tetragonal (P42/nmc) ZrO2 with Ba on 3.12% of the cation sites and compensating vacancies on 1.56% of the O sites (clamped to the polar phase's (001) plane at -2% biaxial strain, in its own lowest orientation, one quasi-random Zr31BaO63 cell) was studied in LDA (remark: the same calculation in r2SCAN+rVV10 missed its lab check), where its energy referenced to the polar Pca21 film equals 9.2 meV per formula unit.
The nearest metal to an H on metal at an O vacancy holding one H (charge -1; with two electrons trapped on metals) in amorphous multicomponent oxide with In, Ga and Zn cations in a mole ratio of 2:1:1 was studied in r2SCAN (remark: such values missed their lab check; a learned potential made the glass; most sites may ionize in a larger cell; some sites aren't minima in HSE06; some sites include a lasting rearrangement of the glass; most sites are probably less stable than at charge +1), where its site-averaged magnitude of the ⁷¹Ga NMR quadrupolar coupling C_Q (6 such Ga sites) equals 20.7 MHz, its ⁷¹Ga QCC magnitude (C_Q), min. of 6 sites where the metal is Ga equals 13.6 MHz, its max abs(C_Q) of ⁷¹Ga for 6 sites with Ga as that atom equals 27.8 MHz and its 1σ spread in the absolute ⁷¹Ga quadrupole coupling constant C_Q across 6 sites where the atom is Ga equals 5.8 MHz.
An H atom (neighbours Ga at 1.60 Å (which has 3 O), Zn at 2.18 Å (4 O), In at 2.29 Å (5 O); nearest O at 2.44 and 2.63 Å) at an O vacancy holding one H (charge +1; as H on metal; the missing O was bonded to 1 In, 2 Ga and 1 Zn; nearest metals Ga at 1.8 Å, Zn at 2.1 Å, In at 2.3 Å, Ga at 2.3 Å and Ga at 3.4 Å) in InGaZnO4 in the amorphous phase was studied in LAK on r2SCAN geometries (remark: such values missed their lab check, which had only other elements; a learned potential made the glass), where its C_Q(²H) equals 0.073 MHz and its EFG asymmetry parameter η equals 0.25.
Within PBEsol ΔSCF on r2SCAN+rVV10 geometries, an F atom (in C2F3O2; bonded to C; one of 3 alike) of reacted CF3COOH (split into C2F3O2 (on Al) and H (on O)) on OH-terminated amorphous Al2O3 (7.2 OH nm⁻²) (coverage = 0.90/nm2) (remark: not checked against measurements; one small patch, and a learned potential made the glass; the surface is metastable, as it has a lower form; other products may be lower) is found to have a F 1s CLS vs. C-bonded F in gas-phase CF3COOH of -1.11 eV.
the fcc-Ir(111)/CsCl-structured NiAl(110) heterointerface (bottom → top, 13:7 surface cells, ε_max = 1.4%, close-packed rows ∥) was studied in r2SCAN (remark: this method missed its lab check; an idealized interface), where its W_ad (NiAl on Ir) equals 4.28 J/m2.
Within RPBE on r2SCAN geometries, Tl on Pd's site in amorphous Pd78Cu6Si16 (mean over sites) (remark: not checked against measurements; a learned potential made the glass; only 2 sites gave a value; sites were chosen for an easy hop of the host's atom) is found to have a barrier to jump into a neighbouring Pd vacancy of 0.22 eV.
a free pair of neutral titanium and yttrium atoms (ΔE = E_pair − ΣE_atom, lowest electronic state identified) was studied in scalar-relativistic PBE0 (remark: not checked against measurements), where its interaction energy ΔE_int at 0.6 Å equals 852.3 eV, its interaction energy ΔE_int at 0.7 Å equals 514.9 eV, its interaction energy ΔE_int at 0.8 Å equals 314.5 eV, its interaction energy ΔE_int at 0.9 Å equals 193.3 eV, its interaction energy ΔE_int at 1 Å equals 123.0 eV and its interaction energy ΔE_int at 1.1 Å equals 78.33 eV.
Within rev-vdW-DF2, SiI2CH2CHCH2* on the Ni-terminated δ-Ni2Si(100) surface (axes b < a < c) is found to have a shortest C-Ni distance (adsorbate C, surface Ni) of 2.04 Å, a shortest Si-Ni distance (adsorbate Si, surface Ni) of 2.26 Å, a shortest Si-Si bond length at the adsorbate/surface interface of 2.85 Å, a shortest I-Ni distance (adsorbate I, surface Ni) of 2.52 Å, a maximum C-C bond length within the adsorbate of 1.51 Å and an intra-adsorbate C–Si bond length of 1.92 Å.